Simulation summary

SrMgZnSb2 [Cmc21] by r²SCAN -> onset of strong absorption (10 per μm) 1.965 eV, reflectance at 589 nm 44.39 %, refractive index at 589 nm 4.876, extinction coefficient at 589 nm 0.740, refractive index at 193 nm 0.750, extinction coefficient at 193 nm 2.151
ZnCd3S4 [R-3m], at 12 GPa by SCAN+rVV10 -> onset of strong absorption (10 per μm) 3.328 eV, reflectance at 589 nm 26.11 %, refractive index at 589 nm 3.090, extinction coefficient at 589 nm 0.010, refractive index at 193 nm 1.728, extinction coefficient at 193 nm 2.422